Formula  System  Functional  Remark  Result
a-In-Zn-O (cation ratio In:Zn = 1:2)  O atom (neighbours Zn at 1.99 Å (which has 4 O), Zn at 2.01 Å (4 O), Zn at 2.05 Å (4 O), In at 2.17 Å (5 O); 2.59 Å from the defect) at an O vacancy (charge +2; the missing O was bonded to 1 In and 3 Zn; nearest metals Zn at 1.9 Å, Zn at 2.3 Å, In at 2.3 Å, Zn at 2.6 Å and Zn at 2.9 Å)  r2SCAN with a full core hole  such values missed their lab check; a learned potential made the glass  shift of the onset of the O K-edge absorption (relative to the same atom without the defect) 0.04 eV; shift of the centroid of the O K-edge absorption (relative to the same atom without the defect) -0.30 eV
W(110), with half a layer of O in threefold hollows (2×1), after adsorbing 7.1 Cl per nm²  reaction Cl(g) → Cl(surface), 1.13 nm² cell  r2SCAN+rVV10  this method missed its lab check; a rebuilt layer, which a real surface needn't reach  mean reaction energy (from zero up to this coverage) -3.50 eV
SiCl<sub>3</sub>CH<sub>3</sub>* → SiCl<sub>2</sub>CH<sub>3</sub>* + Cl* on Si/Ti-terminated Ti<sub>5</sub>Si<sub>3</sub>(0001)  -  optB88-vdW//rev-vdW-DF2  the same calculation in rev-vdW-DF2 missed its lab check; the program warned about an electronic state; no saddle was found on the path  energy of the proposed path's top above the adsorbed reactant 0.00 eV; energy of the proposed path's top relative to the gas-phase reactant -1.09 eV
pristine monoclinic ZrO<sub>2</sub>(-111)  C atom (bonded to 2 H, C and Zn) of intact adsorbed ZnEt2, adsorbate coverage of 0.75 per nm²  r2SCAN+rVV10  -  bond length C-H 1.10 Å; bond length C-C 1.53 Å; bond length C-Zn 1.99 Å; height above the adsorbate-free surface's top heavy atom 1.7 Å
a-In-Ga-O (cation ratio In:Ga = 2:1)  Ga atom (bonded to 4 O; 3.71 Å from the defect) at interstitial H (charge -1; as H on metal; nearest metals Ga at 1.6 Å, In at 2.3 Å, In at 2.9 Å, In at 3.5 Å and In at 3.6 Å)  HSE06 on r2SCAN geometries  such values missed their lab check; a learned potential made the glass; usually not the lowest form at this charge; includes a lasting rearrangement of the glass  quadrupole coupling C_Q of ⁷¹Ga 22.7 MHz
2H-tungsten diselenide  (N<sub>Se</sub>–V<sub>Se</sub>) defect complex, 2H polytype, at the measured lattice, charge -1, C1 symmetry, local vibrational mode: the highest of 4  HSE06  the ground state's spin is unsure  harmonic wavenumber 613 cm-1
polar orthorhombic HfO<sub>2</sub> whose cation sites are 12.5% Y and 6.25% Ge, with 3.12% of the O sites vacant to compensate  σ = 0, Hf<sub>26</sub>Y<sub>4</sub>Ge<sub>2</sub>O<sub>62</sub> SQS (one configuration), monodomain, direction 1 = longest axis, direction 3 = +P defined from the fluorite structure  LDA  not checked against measurements  piezoelectric constant e31 -0.73 C/m²; piezoelectric constant e32 -0.99 C/m²; piezoelectric constant e15 0.10 C/m²; piezoelectric constant e24 0.65 C/m²
adsorbate-free InAs(001)-β2(2×4)  neutral P atom on As's site, in-plane supercell area 2.96 nm²  r2SCAN+rVV10  this method missed its lab check  segregation energy from the seventh atomic layer to the top atomic layer (negative if favourable) 0.19 eV; segregation energy from the seventh atomic layer to the third atomic layer (a fourfold site) (negative if favourable) -0.07 eV; segregation energy from the seventh atomic layer to the third atomic layer (a threefold site next to one anion) (negative if favourable) 0.20 eV; segregation energy from the seventh atomic layer to the fifth atomic layer (negative if favourable) -0.04 eV